Simulation summary

HSE06 + Boltzmann transport with a constant mean free path run on Cu₄Sc₃Si₄ in #71, crystal structure from r²SCAN, cell edges a, b, c in order of increasing length (remark: the same calculation in r2SCAN missed its lab check; so anisotropic that a polycrystal's value can lie far from the mean) finished: apparent carrier density from the size of the mean Hall coefficient at 295 K = 0.768 ×10²² cm⁻³, Hall mobility at 295 K per nm of mean free path = 2.84 cm²/(V s)
LAK + Boltzmann transport with a constant mean free path run on NaGe6As6 in C2/m, r2SCAN structure, axes b < c < a (remark: the same calculation in r2SCAN missed its lab check; so anisotropic that a polycrystal's value can lie far from the mean) finished: apparent carrier density from the size of the mean Hall coefficient at 295 K = 0.610 ×10²² cm⁻³, Hall mobility at 295 K per nm of mean free path = 2.75 cm²/(V s)
LAK + Boltzmann transport with a constant mean free path run on Ag₅RbSe₃ in #125, r²SCAN geometry (remark: the same calculation in r2SCAN missed its lab check; its Fermi surface is small, so slight doping could change this greatly; so anisotropic that a polycrystal's value can lie far from the mean) finished: apparent carrier density from the size of the mean Hall coefficient at 295 K = 0.00407 ×10²² cm⁻³, Hall mobility at 295 K per nm of mean free path = 9.87 cm²/(V s)
r²SCAN + SOC + Boltzmann transport with a constant mean free path run on HfSn in P213, r2SCAN structure (remark: the same calculation in r2SCAN missed its lab check; the lattice has imaginary phonons at 295 K in one or more functionals) finished: apparent carrier density from the size of the mean Hall coefficient at 295 K = 3.31 ×10²² cm⁻³, Hall mobility at 295 K per nm of mean free path = 1.15 cm²/(V s)
LAK + Boltzmann transport with a constant mean free path run on Ir₂La₃ in #148, r²SCAN geometry (remark: the same calculation in r2SCAN missed its lab check; the structure isn't fully relaxed) finished: apparent carrier density from the size of the mean Hall coefficient at 295 K = 1.40 ×10²² cm⁻³, Hall mobility at 295 K per nm of mean free path = 1.51 cm²/(V s)
r²SCAN + SOC + Boltzmann transport with a constant mean free path run on AuITe₂ in #51, structure optimized with r2SCAN, axes chosen so that a > c > b (remark: the same calculation in r2SCAN missed its lab check; without dispersion, so weakly bound layers or chains may lie too far apart; its Fermi surface is small, so slight doping could change this greatly; so anisotropic that a polycrystal's value can lie far from the mean) finished: apparent carrier density from the size of the mean Hall coefficient at 295 K = 0.0577 ×10²² cm⁻³, Hall mobility at 295 K per nm of mean free path = 6.28 cm²/(V s)
r²SCAN + SOC + Boltzmann transport with a constant mean free path run on La₇Ni₃ in #186, r²SCAN geometry (remark: the same calculation in r2SCAN missed its lab check) finished: apparent carrier density from the size of the mean Hall coefficient at 295 K = 2.52 ×10²² cm⁻³, Hall mobility at 295 K per nm of mean free path = 0.769 cm²/(V s)
r²SCAN + SOC + Boltzmann transport with a constant mean free path run on Bi₂Zr in #58, geometry optimized at the r²SCAN level, axis convention c < a < b (remark: the same calculation in r2SCAN missed its lab check; without dispersion, so weakly bound layers or chains may lie too far apart; the mean Hall coefficient's sign depends on the scattering that is assumed; so anisotropic that a polycrystal's value can lie far from the mean) finished: apparent carrier density from the size of the mean Hall coefficient at 295 K = 0.448 ×10²² cm⁻³, Hall mobility at 295 K per nm of mean free path = 1.47 cm²/(V s)